Calculated properties

According to TASK on r2SCAN geometries, heavily Ga-doped 4H-SiC (P6_3mc) with 2.08% substitution on the Si sublattice (1.0×10²¹ cm⁻³) (periodic supercell, dopant charge state q = 0, h site next to 4 C, undoped r2SCAN cell parameters, site point group 3m, SOC not included) (remark: the same calculation in HSE06 missed its lab check; another form is close in energy, and other methods may prefer it) has an optical m* (undoped host, RBA, same hole density p) of 1.02 m_e and a ħω_p (unscreened, undoped host in the RBA, equal hole density) of 1.17 eV. According to r2SCAN on r2SCAN+rVV10 geometries, 2H-MoSe2 (space group P63/mmc) with As replacing 2.08% of the Se atoms (6.7×10²⁰ cm⁻³) (layered crystal in bulk form, neutral dopant superlattice, r2SCAN+rVV10 cell parameters of the undoped host, SOC excluded) (remark: the same calculation in HSE06 missed its lab check) has an optical m* (undoped host, RBA, same hole density p) of 1.00 m_e and a ħω_p (unscreened, undoped host in the RBA, equal hole density) of 0.963 eV.